DFT results

Mg4Pt2SrY (space group No. 38), ε = +2% along [100], all other strain components zero
functional: GGA-PBEsol
density of states within about 0.2 eV of the Fermi energy: 0.565 states/eV per atom
strain energy per atom: 2.472 meV/atom
stress along the uniaxial loading direction (positive for tension): 1.701 GPa

MoNb2S2Se4 (space group No. 156), ε_[11-20] = +2.4%, uniaxial
functional: HSE06+D3(BJ)
density of states within about 0.2 eV of the Fermi energy: 0.404 states/eV per atom

Ga3Rh4Zr (space group No. 166), (0001)-plane biaxial strain: -1%
functional: BEEF-vdW
density of states within about 0.2 eV of the Fermi energy: 0.546 states/eV per atom

Ga4Pd2Sc (space group No. 166), ε_[11-20] = +2%, uniaxial
functional: HSE
density of states within about 0.2 eV of the Fermi energy: 0.267 states/eV per atom
strain energy per atom: 2.097 meV/atom
stress along the uniaxial loading direction (positive for tension): 2.145 GPa

MoN (space group No. 62), ε = -2.4% along [001], all other strain components zero
functional: r²SCAN
density of states within about 0.2 eV of the Fermi energy: 0.367 states/eV per atom
strain energy per atom: 10.20 meV/atom
stress along the uniaxial loading direction (positive for tension): -13.48 GPa

CuLa2Pd2 (space group No. 12), keeping the La2Au2Cu lattice
functional: r²SCAN
density of states within about 0.2 eV of the Fermi energy: 0.676 states/eV per atom

P2TaTi3 (space group No. 107)
functional: optB88-vdW
remark: doubtful: the average over energy may be far from the value at the Fermi level itself, and can even change the other way
density of states within about 0.2 eV of the Fermi energy: 0.605 states/eV per atom

Ni4TaV3 (space group No. 25), keeping the TaV3Pd4 lattice
functional: MS0
density of states within about 0.2 eV of the Fermi energy: 0.804 states/eV per atom

C4MoSi3 (space group No. 38), under an applied pressure of 6 GPa
functional: DFT-LDA
density of states within about 0.2 eV of the Fermi energy: 0.295 states/eV per atom

Al2Hf2Ni3Pd (space group No. 156), ε_[11-20] = -1.5%, uniaxial
functional: r²SCAN
density of states within about 0.2 eV of the Fermi energy: 0.553 states/eV per atom
strain energy per atom: 1.872 meV/atom
stress along the uniaxial loading direction (positive for tension): -2.699 GPa

ZrTi2N3 (space group I4/mmm), -0.75% uniaxial strain along [110]
functional: BLYP
density of states within about 0.2 eV of the Fermi energy: 0.419 states/eV per atom
strain energy per atom: 0.794 meV/atom
stress along the uniaxial loading direction (positive for tension): -3.368 GPa

ScTe (space group P63/mmc), -0.75% biaxial strain in the (10-10) plane
functional: HISS
remark: doubtful: the k-mesh, or the interpolation on it, may be too coarse
density of states within about 0.2 eV of the Fermi energy: 0.434 states/eV per atom

Ru2Co2Cu (space group I4mm)
functional: PBEsol+SOC
density of states within about 0.2 eV of the Fermi energy: 1.282 states/eV per atom
largest atomic spin magnetic moment: 0.537 μ_B
maximum absolute site-resolved orbital moment m_orb: 0.021 μ_B

AlNbTi2 (space group No. 123), keeping the Ti2MoAl lattice
functional: r²SCAN
density of states within about 0.2 eV of the Fermi energy: 0.954 states/eV per atom
mean magnitude of the group velocity on the Fermi surface: 3.689 10⁵ m/s
modulus of rigidity (Hill average): 60.18 GPa
Young's modulus (Voigt–Reuss–Hill average): 159.6 GPa
C11: 200.0 GPa
C12: 150.5 GPa

CoAg5 (space group Cmmm)
functional: HSE
remark: not the ground state
density of states within about 0.2 eV of the Fermi energy: 0.222 states/eV per atom
degree of spin polarisation around EF: -0.10 %
largest atomic spin magnetic moment: 2.062 μ_B

AsCu3S2Se2 (space group No. 42), (100)-plane biaxial strain: +1.6%
functional: GGA-PBEsol
density of states within about 0.2 eV of the Fermi energy: 0.318 states/eV per atom
strain energy per atom: 3.722 meV/atom
mean in-plane stress σ∥ (positive = tensile): 1.940 GPa

Cl6Re (space group No. 162), (0001)-plane biaxial strain: +2%
functional: rev-vdW-DF2
density of states within about 0.2 eV of the Fermi energy: 0.651 states/eV per atom
degree of spin polarisation around EF: 65.19 %
largest atomic spin magnetic moment: 0.770 μ_B
strain energy per atom: 1.347 meV/atom
mean in-plane stress σ∥ (positive = tensile): 0.705 GPa

CoSi2 (space group No. 191)
functional: DFT-LDA
density of states within about 0.2 eV of the Fermi energy: 0.960 states/eV per atom
mean magnitude of the group velocity on the Fermi surface: 3.683 10⁵ m/s

Ca2MgPt4Ge3 (space group P-4m2)
functional: revTPSS
density of states within about 0.2 eV of the Fermi energy: 0.570 states/eV per atom

YbNiIn2 (space group Cmcm)
functional: r²SCAN
remark: doubtful
density of states within about 0.2 eV of the Fermi energy: 2.376 states/eV per atom

Al4Co2CuNi (space group No. 25)
functional: OFR2
density of states within about 0.2 eV of the Fermi energy: 0.377 states/eV per atom

DyHO2 (space group No. 11)
functional: N12
density of states within about 0.2 eV of the Fermi energy: 1.622 states/eV per atom
degree of spin polarisation around EF: -100 %
largest atomic spin magnetic moment: 4.774 μ_B
lab value: ordered moment 9.4 μB (monoclinic, for Dy, 4.2 K)

CoHg4Y5 (space group No. 123)
functional: GGA-PBEsol
density of states within about 0.2 eV of the Fermi energy: 0.886 states/eV per atom
degree of spin polarisation around EF: -4.67 %
largest atomic spin magnetic moment: 0.951 μ_B

In2Te (space group Fmm2), +5.4% shear strain between [100] and [010]
functional: GGA-PBEsol
density of states within about 0.2 eV of the Fermi energy: 0.379 states/eV per atom
mean magnitude of the group velocity on the Fermi surface: 7.777 10⁵ m/s
strain energy per atom: 7.470 meV/atom
shear stress: 1.447 GPa